Computed values

Within DFT (r2SCAN), G-phase V6Ni16Si7 is found to have an average Bader charge of V of 1.08 e, an average Bader charge of Ni of -0.59 e and an average Bader charge of Si of 0.42 e.
Within DFT (r2SCAN), BaCa2Ag4 [Immm] is found to have an average Bader charge of Ba of 1.25 e, an average Bader charge of Ca of 1.36 e and an average Bader charge of Ag of -0.99 e.
BaY2Si6 [P6/mmm] was studied in DFT (r2SCAN), where its average Bader charge of Ba equals 1.06 e, its average Bader charge of Y equals 1.66 e and its average Bader charge of Si equals -0.73 e.
La2Ge2Bi [Cmmm] was studied in r2SCAN+rVV10, where its average Bader charge of La equals 1.39 e, its average Bader charge of Ge equals -0.92 e and its average Bader charge of Bi equals -0.94 e.
Within DFT (r2SCAN), SrIrPdGaSn [P4/nmm] is found to have an average Bader charge of Sr of 1.42 e, an average Bader charge of Ir of -0.99 e, an average Bader charge of Pd of -1.03 e, an average Bader charge of Ga of 0.22 e and an average Bader charge of Sn of 0.39 e.
Ni14AlSi [P4/mmm] was studied in DFT (r2SCAN), where its average Bader charge of Ni equals -0.18 e, its average Bader charge of Al equals 2.08 e and its average Bader charge of Si equals 0.40 e.
Ni4PdPt3 [P4mm] was studied in DFT (r2SCAN), where its average Bader charge of Ni equals 0.32 e, its average Bader charge of Pd equals -0.09 e and its average Bader charge of Pt equals -0.39 e.
Within DFT (r2SCAN), HfCu2Al5 [I4/mmm] is found to have an average Bader charge of Hf of 0.67 e, an average Bader charge of Cu of -1.63 e and an average Bader charge of Al of 0.52 e.
Within DFT (r2SCAN), Sr2Ni2Rh [Immm] is found to have an average Bader charge of Sr of 1.24 e, an average Bader charge of Ni of -0.66 e and an average Bader charge of Rh of -1.16 e.
Within r2SCAN+rVV10, Rb2PbSnCl6 [P21/c] is found to have an average Bader charge of Rb of 0.87 e, an average Bader charge of Pb of 1.31 e, an average Bader charge of Sn of 1.35 e and an average Bader charge of Cl of -0.74 e.
Within DFT (r2SCAN), K2PbHgO4 [P2/m] is found to have an average Bader charge of K of 0.83 e, an average Bader charge of Pb of 2.00 e, an average Bader charge of Hg of 0.97 e and an average Bader charge of O of -1.15 e.
Within r2SCAN+U, RbMnScF6 [P312] is found to have an average Bader charge of Rb of 0.94 e, an average Bader charge of Mn of 1.65 e, an average Bader charge of Sc of 2.24 e and an average Bader charge of F of -0.80 e.